formula & symmetry & system & theory & result \\
\hline
Tl3TaTeS3 & R3m, rhombohedral & - & r2SCAN+rVV10 & mean atomic volume 30 A^3/atom \\
Ca4Mg3H14 & P-62m, hexagonal & - & the Bethe-Salpeter equation (on r2SCAN's bands) & total oscillator strength of the lowest bright exciton 0.80 per nm³; energy of the lowest singlet exciton relative to the lowest triplet 125.0 meV; oscillator strength of the first bright exciton along its strongest polarization direction 1.2 per nm³; S_1 exciton binding energy (BSE) 0.537 eV; energy of the first bright exciton relative to the lowest singlet exciton 0.000 meV; offset above S_1 of the lowest singlet exciton that is not optically dark 0.000 meV \\
MgAl & P4/mmm, tetragonal & - & DFT (r2SCAN) & mean interband contribution to Im ε between 800 and 2500 nm 18.3; average C_abs/V of a small sphere in water (λ = 700–1350 nm) 2.8 μm² per μm³; average C_abs/V of a small sphere in water (λ = 400–700 nm) 4.6 μm² per μm³ \\
TiCH & F-43m & element: Ti & r2SCAN, with a core hole & mean Ti 2p3/2 core-level binding energy from core-hole calculations 454.12 eV; site-to-site spread in Ti 2p3/2 binding energy (max − min) 0.00 eV \\
Ca2ScAsO6 & R-3, rhombohedral & - & hybrid DFT (HSE06) & mean atomic volume 11 A^3/atom \\
α-HfNI & - & - & HSE06+D3 & net spin moment 0.0 Bohr magnetons per atom \\
NaDyTi2O6 & Pmn21, orthorhombic & - & DFT (r2SCAN) & mean atomic volume 11 A^3/atom \\
SiHCl & P21/m, monoclinic & - & hybrid DFT (HSE06) & calculated smallest direct gap 3.38 eV \\
KHgBi & P-6m2, hexagonal & - & r2SCAN with spin-orbit coupling & energy gap at the r²SCAN level with spin–orbit interaction 0.45 eV; r2SCAN topological gap 0.45 eV \\
LiSbTeO6 & P312, trigonal & - & r2SCAN+rVV10 & calculated smallest direct gap 3.43 eV \\
LaRhH3 & Pm-3m, cubic & - & DFT (r2SCAN) & E_f -0.6 eV atom⁻¹ \\
tetragonal Na3PS4 & - & - & DFT (r2SCAN) & electronic dielectric permittivity ε_el (r2SCAN meta-GGA) 3.94 \\